Computed values

When C (carbon) [Fd3̄m, no. 227] (under a constant hydrostatic pressure of 4 GPa, in tension along [111], other stresses relaxed, stress and strain counted from the hydrostatic state) is calculated with r2SCAN, the enthalpy per atom at 13.2% tensile strain relative to zero strain is 268.5 meV/atom, the enthalpy per atom at 13.8% tensile strain relative to zero strain is 285.2 meV/atom, the enthalpy per atom at 14.4% tensile strain relative to zero strain is 304.1 meV/atom and the enthalpy per atom at 15% tensile strain relative to zero strain is 322.6 meV/atom. We ran HSE06 on a substitutional Pt impurity at the Si site in alpha-silicon nitride [P31c, no. 159] (on the 6c site with 4 N neighbours at a mean 1.74 Å) and found that its nearest-neighbour distance d_NN of Pt (neighbour: N), charge -4 is 2.04 Å and its platinum displacement from the lattice site in the -4 charge state is 0.78 Å. When tetrakis(tert-butoxo)hafnium adsorbed on a full inhibitor layer of aniline (bound by aniline → C6H6N* + ½ H2; 5.4 per nm²), less one molecule per cell, on bare Cu(111) (1.48 nm² cell) is calculated with r²SCAN+rVV10 (remark: not checked against measurements), the adsorption energy of the intact molecule, negative when bound is -0.84 eV. We ran r²SCAN+rVV10//rev-vdW-DF2 on the elementary step CH₃* + O* → CH₂* + OH* on Ru(101̄5) (remark: the same calculation in rev-vdW-DF2 missed its lab check) and found that its reaction barrier referenced to the separately adsorbed reactants is 1.52 eV. We ran PBE0-D3(BJ)//ωB97X-D3(BJ) on the gas-phase dissociative ionization e⁻ + SnF4(NHMe2) → SnF4 + HNMe2⁺ + 2 e⁻ (remark: not checked against measurements) and found that its thermochemical threshold E_th(0 K) is 9.45 eV. We ran transition-state theory on PBEsol with r²SCAN+rVV10's prefactor on a single Ru adatom on the W(110) surface alloy with 25 at.% Si in the outermost layer (remark: not checked against measurements; the added element's arrangement is assumed; the prefactor is assumed, and may be tenfold off) and found that its k_ex per path, adatom ↔ surface atom (T = 25 °C) is 2300 s⁻¹, its k_ex per path, adatom ↔ surface atom (T = 100 °C) is 160000 s⁻¹, its k_ex per path, adatom ↔ surface atom (T = 250 °C) is 1.9e+07 s⁻¹ and its k_ex per path, adatom ↔ surface atom (T = 400 °C) is 2.8e+08 s⁻¹. When N-site SH substitutional in a freestanding hexagonal BN sheet is calculated with r²SCAN+rVV10 (remark: such values missed their lab check), the trap level E_t − E_v (+1/0) is -0.50 eV, the defect level ε(+1/0) with respect to the vacuum level is -6.54 eV, the trap level E_t − E_v (0/−1) is 5.38 eV and the defect level ε(0/-1) with respect to the vacuum level is -0.67 eV. We ran r²SCAN+rVV10 on the reaction C-H* + RuO4 → C-(RuO4·H)* at a full inhibitor layer of butanoic acid (bound by nPrCOOH + OH* → C4H7O2* + H2O; 0.7 per nm²) on methylated amorphous SiO2 (a model of SiOCH), with 2.8 Si-CH3 and 1.4 OH per nm² (1.45 nm² cell) (remark: not checked against measurements; one patch of a glass that a learned potential made; the slab may have a lower form) and found that its transition-state energy relative to the separated reactants is 0.81 eV, its activation barrier relative to the adsorbed state is 1.28 eV, its increase in TS energy caused by the inhibitor, relative to the uninhibited surface, each at its best site is 0.03 eV and its reaction energy with the products still adsorbed, referenced to the separated reactants is -0.92 eV. We ran HSE06-D3(BJ)//r²SCAN+rVV10 on H2O adsorbed on a full inhibitor layer of acetylacetone (enol) (bound by Hacac + OH* → C5H7O2* + H2O; 3.6 per nm²) on amorphous Al2O3 with 7.2 OH per nm² (1.11 nm² cell) (remark: r2SCAN+rVV10 missed its lab check on layers' densities and losses; one patch of a glass that a learned potential made; the slab has a lower form) and found that its adsorption energy of the intact molecule, negative when bound is -0.79 eV. We ran r²SCAN+rVV10//rev-vdW-DF2 on the surface reaction NH₃* + Cl* ⟶ NH₂* + HCl* on the Ni/Si-terminated NiSi(111) slab (remark: the same calculation in rev-vdW-DF2 missed its lab check) and found that its reaction barrier referenced to the separately adsorbed reactants is 1.63 eV. We ran HSE06 on r²SCAN geometries on an O atom (bonded to 1 In and 2 Ga; 3.63 Å from the defect) at interstitial H (charge -1; as a hydroxyl; nearest metals In at 2.6 Å, Ga at 2.6 Å, Ga at 3.1 Å, In at 3.3 Å and Ga at 3.4 Å) in low-density amorphous InGaZnO₄ (5.53 g/cm³) (remark: such values missed their lab check; a learned potential made the glass; metals trap two of the electrons, and in HSE06 such forms are almost never as stable as charge +1) and found that its ¹⁷O quadrupolar coupling constant C_Q is 5.25 MHz. When Ir_2 cluster supported on a WS₂ monolayer (unreacted with the surface) is calculated with rev-vdW-DF2 (remark: the same calculation in r2SCAN+rVV10 missed its lab check; rests on an intact structure that is metastable against reacting with the surface; the flat form isn't level), the energy of the heaped or upright form less the flat-lying form is 0.04 eV. When the etch step F2(g) → F (on a further Si and a further Si) + F (on its neighbour Si), with the surface's Si-Si parted (the first reaction of F2 near the Si-Si dimer bond of (*Si)2(*SiF)SiF) on F-terminated Si(100)-(2×1), one F per dimer atom (1.18 nm² cell) is calculated with HSE06-D3(BJ)//r²SCAN+rVV10 (remark: not checked against measurements), the adsorption energy before reaction (negative if bound) is 0.02 eV and the reaction energy referenced to the separated reactants is -6.43 eV. When vacant O site in amorphous In–Zn oxide (In:Zn = 5:1) (Fermi level at the conduction band minimum, against ½O2) is calculated with HSE06 (remark: a learned potential made the glass; not checked against measurements), the standard deviation of the site-dependent formation energy for the charge state q = +2 is 0.67 eV. When an O atom (bonded to 1 In and 2 Ga; 3.28 Å from the defect) at an O vacancy (charge 0; the missing O was bonded to 2 In and 1 Ga; nearest metals In at 1.8 Å, In at 2.3 Å, Ga at 3.0 Å, Ga at 3.1 Å and Ga at 3.3 Å) in a-In-Ga-O (cation ratio In:Ga = 1:1) is calculated with LAK on r²SCAN geometries (remark: such values missed their lab check; a learned potential made the glass; the sign means little, as η is near 1), the ¹⁷O quadrupolar coupling constant C_Q is 4.67 MHz. We ran rev-vdW-DF2 on solid Si4O4Cl8 (SMILES Cl[Si]1(Cl)O[Si](Cl)(Cl)O[Si](Cl)(Cl)O[Si](Cl)(Cl)O1) (molecular crystal, space group P-1, 1 formula unit per primitive cell) (remark: this method missed its lab check on differences between like compounds; this functional's sublimation energies depend on the pseudopotentials) and found that its electronic energy change on sublimation (no vibrational terms) is 110.1 kJ/mol, its subl. enthalpy (298 K) is 105.4 kJ/mol, its negative of the intermolecular contribution to the lattice energy (−U_inter) is 113.3 kJ/mol and its energy change on relaxing an isolated molecule from its crystal geometry is -3.2 kJ/mol. When HI/Ge(100)-p(2×2), clean surface with buckled dimers (coverage 0.78 per nm², reacted: split into I (on Ge) and H (on Ge), 1 I-H bond opened) is calculated with r²SCAN+rVV10, the E_ads,nl (nonlocal dispersion part of the adsorption energy) is -0.17 eV. When a gain peak (mostly the Ge-H stretch of GeH3 bonded to Si) in the infrared difference spectrum (after less before, reacting groups only, field normal to the surface, 20 cm-1 line width) of the step GeH4(g) → GeH3* + H* (at the two atoms of one dimer (bare Si and bare Si)) on clean Si0.75Ge0.25(001)-2×1 (2.4 nm² cell) is calculated with r²SCAN+rVV10 (remark: not checked against measurements; this method's intensities are noisy on Si and Ge, and weak ones by twofold or more; the product may have lower forms), the IR intensity gained per cell (single-line equivalent at equal height) is 29 km/mol. When the reaction Sc(CH3)2* + F* + Al(CH3)3(g) → Sc(CH3)3* + AlF(CH3)2(g) at a top Sc atom (originally bonded to 5 F) on ScF₃(100) surface at its five-coordinated site (1.62 nm² cell) is calculated with HSE06-D3(BJ)//r²SCAN+rVV10 (remark: not checked against measurements), the ΔE_rxn for the ligand-uptake step is 0.73 eV. We ran ωB97X-D3(BJ) on gaseous BeH2⁺ (doublet, in loosely held pieces, cation of: beryllium dihydride) and found that its zero point energy (ZPE) is 0.337 eV. We ran r2SCAN on an O atom (bonded to 1 In, 1 Ga and 2 Zn; 3.46 Å from the defect) at an O vacancy (charge +2; the missing O was bonded to 3 In and 1 Zn; nearest metals In at 2.2 Å, In at 2.6 Å, Zn at 2.7 Å, In at 2.7 Å and In at 3.3 Å) in amorphous oxide with a metal composition of In:Ga:Zn = 2:1:1 (remark: not checked against measurements; a learned potential made the glass; includes a lasting rearrangement of the glass; without the cell's charged background, about 0.2 eV higher per unit of positive charge; with the core hole its sign may differ) and found that its initial-state ΔBE(O 1s) vs. the O mean in the defect-free film is -0.17 eV and its initial-state chemical shift of the O 1s XPS binding energy from the same atom's defect-free value is -0.07 eV. We ran r²SCAN+rVV10 on a 4-atom Zn cluster on bare monoclinic HfO2(-111) (unreacted with the surface) (remark: this method missed its lab check) and found that its energy of the heaped or upright form less the flat-lying form is 0.01 eV. We ran CCSD(T)//ωB97X-D3(BJ) on the gas-phase dissociative ionization e⁻ + CH2FCH=CH2 → C2H3 + CH2F⁺ + 2 e⁻ (parent molecule: 3-fluoropropene) and found that its thermochemical threshold E_th(0 K) is 13.31 eV. When the reaction Ga-O + H2O → Ga-OH + H-O of one molecule with one Ga-O bond in a-Ga₂O₃ (at one 1.84 Å bond picked as typical, with the attacked Ga bonded to 5 O, and the leaving O to 3 Ga at angles of 99° and 129° to the bond) is calculated with rev-vdW-DF2 on r²SCAN+rVV10 geometries (remark: not checked against measurements; a learned potential made the glass; other bonds change too; the search is unsure in glasses with a metal), the E(pre-reaction complex) − E(empty glass) − E(free molecule) is -0.66 eV. We ran LDA on barium-doped tetragonal ZrO₂ (space group P42/nmc) with Ba on 3.12% of its cation sites and compensating vacancies on 1.56% of its O sites (clamped to the polar phase's (001) plane at +1% biaxial strain, in its own lowest orientation, one quasi-random Zr31BaO63 cell) (remark: the same calculation in r2SCAN+rVV10 missed its lab check; the tetragonal cell is distorted, and is tetragonal only on average; linear only in small fields) and found that its mean static dielectric constant at fixed strain is 46.0, its ε_⊥ at constant strain (4-fold axis in-plane) is 48.0, its ε_min^S (static, smallest principal value) is 21.7, its middle eigenvalue of the static dielectric tensor at fixed strain is 46.1 and its highest principal component of the static clamped-strain permittivity is 70.1. We ran ωB97M-V/SMD//B3LYP-D4 on the reaction in which OH⁻ cleaves the Zr–N bond of Zr(OH)₃-NHZr(OH)₃, a model fragment of an oxidised zirconium nitride surface, in an aqueous medium (3 further explicit waters, etchant at 1 mol/L, hydrolysis) (remark: this method missed its lab check; no saddle was found, so a constrained structure stands in for it; includes the metal's uptake of water; the metal may hold too few waters; forms with a further bridge, which can be much lower, were left out) and found that its ΔE‡ for Zr–N cleavage relative to separated reactants is -192.7 kJ/mol. When Ga on Hf's site next to Si on Hf's site in HfZrO4 [Pc] (polar orthorhombic phase, Hf and Zr in alternate (001) planes, charge -1) is calculated with r2SCAN (remark: such values missed their lab check), the O 1s binding energy shift relative to defect-free bulk in the initial-state approximation (single atom 0.8 Å from the defect centre) is 0.47 eV, the O 1s binding energy shift relative to defect-free bulk in the initial-state approximation (single atom 2.0 Å from the defect centre) is 0.51 eV, the O 1s binding energy shift relative to defect-free bulk in the initial-state approximation (single atom 2.3 Å from the defect centre) is -0.15 eV, the O 1s binding energy shift relative to defect-free bulk in the initial-state approximation (single atom 2.4 Å from the defect centre) is -0.16 eV, the O 1s binding energy shift relative to defect-free bulk in the initial-state approximation (single atom 2.6 Å from the defect centre) is 0.42 eV and the O 1s binding energy shift relative to defect-free bulk in the initial-state approximation (single atom 2.7 Å from the defect centre) is -0.63 eV. When In-doped wurtzite Ga₀.₇₅Sc₀.₂₅N with In on 12.5% of cation sites (stress-free, one quasi-random Ga30Sc12In6N48 cell, lowest unconstrained path found for polarization reversal in 48 formula units) is calculated with HSE06 on r²SCAN+rVV10 geometries (remark: not checked against measurements), the polarization reversal barrier is 84.7 meV per formula unit. When NaCl-type Ga₀.₇₅Sc₀.₂₅N with Al substituting 8.33% of the cations (stress-free, one quasi-random Ga32Sc12Al4N48 cell) is calculated with HSE06 on r²SCAN+rVV10 geometries (remark: this method missed its lab check), the calculated E_gap (counting any defect levels) is 2.85 eV. We ran PBEsol on AlB2-type niobium diboride [P6/mmm, no. 191] (remark: not checked against measurements) and found that its squared Drude plasma frequency (ħω_p)² along a is 70.7 eV² and its ħ²ω_p² (Drude, E ∥ c) is 76.7 eV². When La/F co-substituted polar orthorhombic HfO₂, La at 6.25% of the cation sublattice and F at 3.12% of the anion sublattice (stress-free, one quasi-random Hf30La2O62F2 cell) is calculated with HSE06 (remark: not checked against measurements), the calculated E_gap (counting any defect levels) is 6.06 eV. We ran DD-r²SCAN on a substitutional Al impurity at the Si site in zircon-type hafnium orthosilicate (in its lowest form at each charge) (remark: not checked against measurements) and found that its lowest principal value of the defect elastic dipole, q = -1, Fermi energy at the valence-band maximum (expansion positive) is 6.1 eV, its P_2 (principal elastic dipole components ordered P_1 ≤ P_2 ≤ P_3, positive = expansive), q = -1, E_F = E_VBM is 6.1 eV and its P_1 in the -1 charge state for E_F = E_v (elastic dipole principal values ordered P_1 ≥ P_2 ≥ P_3, positive for dilatation of the crystal) is 13.5 eV.